Compound, Functional, Remark, "Standard deviation of the minimum single-jump activation energy across sites (H hopping among metals, charge 0) [eV]", Standard deviation among sites of the lowest energy barrier for two metal-bonded hydrogen atoms to combine into H2 in a single hop (charge 0) [eV], "std. dev. over sites of the min. single-hop barrier height, 2 H on metals → H on metal + OH, q = 0 [eV]"
an O vacancy holding two H in amorphous InGaZnO4 of low density (5.53 g/cm³), HISS, a learned potential made the glass; not checked against measurements, 0.53, 0.41, 0.71